Simulation summary

| Crystal | Symmetry | Case | Functional | Lowest Γ-point phonon frequency excluding acoustic modes (imaginary reported as negative) [1/cm] |
|---|---|---|---|---|
| TiPt6Pd | P4/mmm | +2% biaxial strain in the (001) plane | PBEsol | 89.47 |
| HfIr2Si2 | I4/mmm | - | HSE06 | 78.94 |